PBEsol on r2SCAN+rVV10 geometries gives a rutile TiO2 supercell (8 formula units) with 1 Ga and 1 Ta substituting for Ti atoms (stress-free Cm structure, most stable atomic arrangement found, ideal rutile cell setting (a ≤ b)) (remark: not checked against measurements) a ⟨Z*aa⟩ of Ti of 6.00 e, a mean titanium dynamical effective charge along the b axis of 6.00 e, a site-averaged BEC of Ti along c of 7.06 e, a ⟨Z*aa⟩ of Ga of 3.85 e, a mean gallium dynamical effective charge along the b axis of 3.85 e and a site-averaged BEC of Ga along c of 4.47 e. PBEsol on r2SCAN+rVV10 geometries gives the anatase polymorph of TiO2 ((001) thin film, -0.5% in-plane biaxial strain, I41/amd, ideal anatase cell setting with a ≤ b) (remark: not checked against measurements) a ⟨Z*aa⟩ of Ti of 6.57 e, a mean titanium dynamical effective charge along the b axis of 6.57 e, a site-averaged BEC of Ti along c of 5.69 e, a ⟨Z*aa⟩ of O of -3.28 e, a mean oxygen dynamical effective charge along the b axis of -3.28 e and a site-averaged BEC of O along c of -2.85 e.